crystal & system & theory & remark & infrared intensity (per cell, field normal to the surface) [km/mol] \\
\hline
Si(001)-2×1 with all other surface sites capped by H & band of the Si-Si stretch of SiH3 bonded to Si (mixed with the motion of the slab's own bonds; one mode per cell) at the reacting site after the step Si2H6(g) → SiH3* + SiH3* (at neighbouring atoms of two dimers in one row (bare Si and bare Ge)), 2.4 nm² per periodic cell & rev-vdW-DF2 & not checked against measurements; the product may have lower forms; less sure, as it couples to atoms that were held & 0.1 \\